First-principles data

N-terminated diamond(111)–Tl interface by r²SCAN with HSE06 band edges (remark: this method failed its lab check) → electron barrier 0.48 eV, hole barrier 4.82 eV